Calculated properties

| compound | space group | method | volume [Å^3/atom] |
|---|---|---|---|
| K2TiS3 | C2/c | r2SCAN | 26.6 |